Compound	Space group	Theory	Result
AlScSr2O5	Ima2, #46	r2SCAN	c-axis hole mass mh,c 0.49 m_e; hole effective mass along the b axis 1.0 m_e
Cm2Ni2Cu	Immm	r2SCAN	density of states at the Fermi level 0.52 per eV per atom
PuLa2S3	P-3m1, #164	r2SCAN	magnitude of the spin contribution to the plutonium magnetic moment in the presence of SOC 4.82 μB; net spin moment μS from a spin-orbit calculation 5.32 μB per formula unit
InY3O	I4/mmm, #139	r2SCAN	logarithmic volume derivative of the magnetic moment 0.59; bulk modulus −V(∂P/∂V) 72.9 GPa
Au5Ag2Ba4	P2/m, #10	r2SCAN	resistivity–mean free path product along the worst axis 64.8 ×10⁻¹⁶ Ω m²
PdHfGe	P-62m, #189	r2SCAN	ε1 at 633 nm 8.8; imaginary dielectric function ε2(633 nm) 16
KMnCmWO6	P21	r2SCAN+U	energy separation to the next valence band of the same spin 0.00 eV
InRh2Sc2	Immm, #71	r2SCAN	calculated band gap 0.00 eV